| compound | symmetry | functional | result |
|---|---|---|---|
| InSnVCl₆ | P312, No. 149 | r²SCAN+U+rVV10 | magnetisation μ_0M 0.089 T |
| KCoMnCl₅ | C2/c, No. 15 | r²SCAN+U+rVV10 | density of states effective mass for electrons 14 m_e; conduction band effective density of states N_c at 300 K 1.3e+21 cm^-3; energy distance to the next-lowest conduction band with the same spin orientation 0.00 eV; m_h 5.4 m_e; hole density-of-states effective mass 5.6 m_e; N_v at 300 K 3.4e+20 cm^-3 |